Calculated properties

RhIn2 in P4/mmm by r²SCAN => density 8.688 g/cm³, mean distance to the nearest neighbour 2.746 Å, lattice constant a 4.591 Å, lattice constant c 3.016 Å, mean distance from the Rh site to its 10 nearest neighbours 2.800 Å
WTi$_2$VC$_4$ in Pmm2, same cell size and shape as WMo$_2$VC$_4$ by HSE12s => density of states within about 0.2 eV of the Fermi level 0.554 states/eV per atom
CsKSe in P4/nmm by r²SCAN => volume 40.1 Å³ per atom
Ag₂CuTaTe₄ in P4̄2m, No. 111, under an applied pressure of 3 GPa by r²SCAN => change in volume -9.507 %
ordered In$_{0.75}$Al$_{0.25}$P$_{0.5}$As$_{0.5}$ in R3m by r²SCAN => lowest optical phonon at the zone centre (negative if imaginary) 40.76 cm⁻¹, mean lattice thermal conductivity at 300 K 22.59 W/(m K), lattice thermal conductivity across the c axis at 300 K 25.91 W/(m K), mean lattice thermal conductivity at 300 K with a single isotope of each element 22.65 W/(m K)
HgPbF$_6$ in R$\bar{3}$ by HSE => calculated band gap 2.93 eV
AgPdH$_3$ in P6$_3$/mmc by DFT-LDA (remark: without LO-TO splitting) => highest zone-center phonon 1423 cm⁻¹
LiFeSn$_2$O$_6$ in R3 by GGA-PBEsol (remark: not the ground state) => elastic constant C33 206.1 GPa, elastic constant C44 48.20 GPa, largest spin moment on one atom 3.883 μB, Poisson's ratio (Hill average) 0.305, longitudinal speed of sound in a polycrystal 6.073 km/s, transverse speed of sound in a polycrystal 3.218 km/s